First-principles data

Crystal; Symmetry; System; Theory; Change in total magnetization of the cell upon insertion of one Al atom [μ_B]
NiCu15; P-6m2; interstitial Al; DFT-r2SCAN; 0.00
Mo3Zn3N; Fd-3m, #227; Al(i) defect; DFT-r2SCAN; 0.00
Al5Ge; Cmmm; interstitial Al; DFT-r2SCAN; 0.00
Ti6CO2; P-31m, #162; Al(i) defect; DFT-r2SCAN; 0.00
Ti3ZnN; Cmcm, #63; Al(i) defect; DFT-r2SCAN; 0.00
Ti3Se; Cmcm, #63; Al(i) defect; DFT-r2SCAN; 0.00
Ni2Pt3; P-1, #2; Al(i) defect; DFT-r2SCAN; -1.55
zinc silicate phase IV; -; Al(i) defect; DFT-r2SCAN; 0.00
Fe5Ga; Cmmm, #65; Al(i) defect; DFT-r2SCAN; -0.71
MoNiP2; P63/mmc; interstitial Al; DFT-r2SCAN; 0.00